{"formula": "Ba2CuAu", "sg": "Amm2, orthorhombic", "xc": "DFT (PBE)", "enthalpy of formation [eV/atom]": -0.4}
{"formula": "CeNiBC", "sg": "P4/nmm, tetragonal", "case": "(001) surface", "xc": "RPBE", "adsorption energy of atomic nitrogen at the GGA-RPBE level [eV]": -1.02, "adsorption energy of atomic oxygen at the GGA-RPBE level [eV]": -0.72, "RPBE adsorption energy difference E_ads(N) − E_ads(O) [eV]": -0.31}